First-principles data

We ran PBE on the (11-20) surface plane of ordered Sr0.25Ca0.75O in #166 (film 6.9 angstroms in thickness) and found that its CBM depth below vacuum is 1.16 eV. We ran LAK on the Pt_Au defect (site 2 of 2) in KAuCl4 (potassium chloroaurate) in #14 (site fraction 1/4) (remark: doubtful: it includes the strain energy of another functional's geometry) and found that its ΔE_sub is -0.06 eV. When PdPtSi in #189 is calculated with MACE-MPA-0 (machine-learned potential), the enthalpy of formation is -0.71 eV atom⁻¹. We ran PBE on the (11-20) surface plane of Cd2HgSeTe2 in #156 (film 4.5 angstroms in thickness) (remark: doubtful: it includes the strain energy of another functional's geometry) and found that its surface energy per unit area is 0.12 J m⁻². We ran PBEsol on the Te_Br defect in Na4PBr in #166 (site fraction 1/4) (remark: doubtful) and found that its length of lattice vector c is 24.80 angstrom. We ran PBE+D3(BJ) on a sheet of MgSnO2I2 in Pmm2 (2 layers) and found that its energy of cleavage is 0.40 J m⁻². When the (110) surface of TiTaNbC3 in I4mm (6.7 Å film) is calculated with r²SCAN+rVV10, the calculated bandgap energy is 0.00 eV. We ran PBEsol on the (110) surface of zinc-blende AlAs in F-43m (10.0 Å film) and found that its CBM depth below vacuum is 4.56 eV. Experimentally, AlAs (zincblende, F-43m) has an electron affinity of 3.5 eV (298 K). We ran AM05 on Mn3Ni2Si in #227 and found that its electronic density of states near the Fermi level (within about 0.4 eV) is 0.770 states/eV per atom, its spin polarization near the Fermi level is -26.45 % and its max. atomic spin moment m_s is 3.279 μ_B. We ran TPSS on Al8N2As4SbP in #42 and found that its effective mass of electrons is 0.14 mₑ. When the (10-10) surface plane of ordered Zr0.5Hf0.5C in #166 (film 3.8 angstroms in thickness) is calculated with PBEsol, the ionization potential (IP) is 3.63 eV. We ran RPBE on the (010) surface plane of Pb6S5Se in #12 (film 18.9 angstroms in thickness) and found that its ionization potential (IP) is 4.01 eV. We ran PBEsol on the (110) surface plane of AgAlTe2 (silver aluminum ditelluride) in #122 (film 6.6 angstroms in thickness) and found that its CBM depth below vacuum is 4.81 eV. We ran HSE06@PBE on the (110) surface of zinc-blende GaP in F-43m (15.4 Å film) and found that its CBM depth below vacuum is 4.00 eV. When the (110) surface of GaP (F-43m) is measured, the electron affinity is 3.45 eV (single crystal, (110) face, cleaved surface, approximate preliminary value, photoemission). When the As_Si defect (site 5 of 5) in CSi5 in #187 (site fraction 1/30) is calculated with r²SCAN, the ΔE_sub is 0.24 eV. We ran PBE on the (11-20) surface plane of ordered Mg0.5Zn0.5O in #166 (film 6.0 angstroms in thickness) and found that its CBM depth below vacuum is 3.34 eV.